compound; system; theory; remark; result
Si (001) 2x1 (clean surface); "reaction In(CH3)3(g) → In(CH3)2* + CH3* (dissociative adsorption; the two halves go to the two atoms of one dimer) at whichever two nearby dimer atoms give the lowest path (bare Si and bare Si), in-plane supercell area of 2.36 nm²"; r²SCAN+rVV10; -; "ΔZPE of adsorption prior to reaction 0.02 eV; zero-point correction to the reaction energy (from the separated reactants to the product) 0.09 eV"
reaction Rh(acac)3(g) + 18 HCOOH(g) → Rh(s) + 33 CO(g) + 39/2 H2(g) + 9 H2O(g); acac: acetylacetonate; optB88-vdW//rev-vdW-DF2; this method missed its lab check, putting depositions too far uphill; "reaction energy (electronic) 36.41 eV; reaction free energy at 200 °C with each gas at 1 bar 1.52 eV; reaction free energy at 300 °C with each gas at 1 bar -4.50 eV; reaction free energy at 400 °C with each gas at 1 bar -10.54 eV"